Calculated properties

Formula	Space group	System	Theory	Remark	Result
Zn5Te4Se	P3m1	Al_i	r2SCAN+rVV10	with one Zn atom pushed out of its site, may include the filling of a band	intercalation voltage for one added Al atom -0.93 V
Ca5Bi3O	P6_3/mcm	(0001) facet	r²SCAN	-	vacuum work function 3.22 eV
Ca2PdIn3	Cm	neutral Pd vacancy, Pd-rich	r²SCAN	-	formation energy 1.79 eV
Cu2Ga2Te3Se	C2	-	HSE	-	calculated electronic band gap 1.32 eV
HfZr2C2	Fddd	-	r²SCAN	-	average volume per atom 15.5 Å³ per atom
Ba15Zr4Ti12SnO48	Cm	-	HSEsol	-	heat of formation -3.33 eV atom⁻¹
melilite-type Sr2MgSi2O7	-	(001) facet	r²SCAN	-	surface energy 1.17 J/m^2
Li5GeP3	C2/c	(100) facet	the study of adsorption in HSE06+D4 (starting from r2SCAN's structures)	-	adsorption energy of sulfur from HSE06 with the D4 dispersion correction -0.79 eV
LaLuO2	R-3m	(10-17) facet	r²SCAN	-	surface energy 1.13 J/m^2
Pr2BiN	P4/nmm	-	r²SCAN	-	rigidity modulus 24 GPa; Young modulus 64 GPa
Hg8Cd3OsTe8S4	Cm	-	r2SCAN+rVV10	-	calculated density 7.48 g/cm³; decomposition energy (negative if stable) 174 meV atom⁻¹; cohesion energy 2.28 eV atom⁻¹; density of states at the Fermi level 0.02 per eV per atom
Hf6N	P-31m	-	r²SCAN	-	magnetic moment 0.00 μB/atom
HfZnAl	Imma	(121) surface	r²SCAN	-	surface energy 1.85 J/m^2
HgCo15(CO3)16	R-3	-	r2SCAN+U	-	maximum atomic magnetic moment μ_max 2.65 μ_B; μ0M 0.05 T; energy of the lowest non-ferromagnetic order relative to the ferromagnetic state -6 meV per magnetic atom
GdAu2	I4/mmm	(110) facet	r²SCAN	-	r²SCAN adsorption energy of H -0.086 eV; DFT-r2SCAN CO adsorption energy -0.67 eV; ΔE(H*) − ΔE(CO*) computed with r2SCAN 0.58 eV
Nd2Ni5Rh5	Pmmm	-	r²SCAN	4f moments left out; the magnetic order is undecided	maximum atomic magnetic moment μ_max 0.32 μ_B; μ0M 0.00 T; magnitude of the spin polarisation of the Fermi-level density of states 0.00 %; energy of the lowest non-ferromagnetic order relative to the ferromagnetic state -1 meV per magnetic atom